Simulation summary

## cubic Y2O3 (space group Ia-3, no. 206), Sb_Y, Y site with 6 O ligands, mean bond length 2.28 Å, net spin moment 0 μB when the charge is -2 and 1 μB when it is -3
HSE06 hybrid DFT results
remark: it has rearranged away from the named sites; one charge is never the lowest (negative U); one vibration describes it poorly; from an extrapolated curve; such values missed their lab check
SHR in charge state -3, from the geometry of charge state -2: 89